La2AsTe (P4/mmm, tetragonal), (110) surface, 6.3 Å thick film by MACE-MPA-0 (machine-learned potential) → specific surface energy 0.5 J m⁻²
HfZn8 intermetallic (I4/mmm, tetragonal), (110) surface, 11.7 Å thick film by PBEsol → specific surface energy 1.2 J m⁻²
In3AlAs4 (indium aluminum arsenide) (P3m1, trigonal), (11-20) surface, 6.3 Å thick film by r²SCAN+rVV10 → specific surface energy 0.7 J m⁻²
In3AsS3 (Cm, monoclinic), (010) surface, 6.1 Å thick film by PET-OMat-S (machine-learned potential) → specific surface energy 0.4 J m⁻²
hcp Hf (P63/mmc), (0001) surface, 7.5 Å film by PET-OMat-S (machine-learned potential) → specific surface energy 1.8 J m⁻²
YScN2 (yttrium scandium nitride) (I4_1/amd, tetragonal), (110) surface, 13.3 Å thick film by PBEsol → specific surface energy 2.3 J m⁻²
CsPdBr3 (C2/c), (110) surface, 19.0 Å film by PET-OMAD-S (machine-learned potential) → specific surface energy 0.1 J m⁻²
CdKSbCl6 (P312, trigonal), (11-20) surface, 6.8 Å thick film by r²SCAN+SOC (remark: doubtful: it includes the strain energy of another functional's geometry) → specific surface energy 0.1 J m⁻²